Computed values

## GeBi₃SbTe₇ [#156]
r2SCAN+rVV10 results
lattice constant a: 4.337 Å
lattice constant c: 24.32 Å
density: 7.186 g/cm³
mean distance to the nearest neighbour: 3.041 Å

## Sc4Al3Ru [Im-3m]
PBEsol results
Poisson's ratio (Hill average): 0.254
longitudinal speed of sound in a polycrystal: 6.549 km/s
transverse speed of sound in a polycrystal: 3.760 km/s
elastic Debye temperature: 474.5 K

## Mg3CuO4 [Cm]
PBEsol results
mean distance from the Cu site to its 5 nearest neighbours: 2.041 Å

## RuAl2 [I4/mmm], -1.5% uniaxial strain along [100]
MACE-MPA-0 (machine-learned potential) results
volume: 14 Å³ per atom

## TiSiO4 [Cmmm]
PBE+U results
remark: without LO-TO splitting
highest zone-center phonon frequency: 824 cm⁻¹

## ordered Sn₀.₁₂₅Ge₀.₁₂₅Si₀.₇₅ [#1], P1 configuration, 67% heteroatomic pairs
PBEsol results
remark: doubtful: it includes the strain energy of another functional's geometry
formation energy: 0.1 eV per atom

## β-titanium
PBE results
density of states within about 0.2 eV of the Fermi level: 2.306 states/eV per atom
mean Fermi velocity: 2.952 10⁵ m/s

## ordered Si₀.₅Sn₀.₅ [#51]
GFN1-xTB (tight binding) results
volume: 27 Å³ per atom

## Hf₂SnS₅Se, 2D slab
HSE06 results
calculated band gap: 1.6 eV

## Ge2SbGaTe5 [P3m1]
rev-vdW-DF2 results
formation energy: -0.1 eV per atom

## Ca₃Ga [#225]
LDA results
remark: without LO-TO splitting
highest zone-center phonon frequency: 195 cm⁻¹

## copper(I) vanadate (Cu₃VO₄) [#121], [100] axis strained uniaxially by +3%
PBE results
volume: 12 Å³ per atom

## Li₃GeC₂ [#44]
PET-MAD-S 1.6 (machine-learned potential) results
lowest optical phonon at the zone centre (negative if imaginary): -110.4 cm⁻¹

## TaMoPt₂Se₈ [#187]
r2SCAN+rVV10 results
volume: 22 Å³ per atom

## ZrSnO₄ [#7]
SCAN results
hole mass (harmonic mean over directions): 2.532 m_e

## ScNi₅ [#191], [0001] axis strained uniaxially by -2.4%
PBEsol results
net magnetic moment: 0.3 μB per atom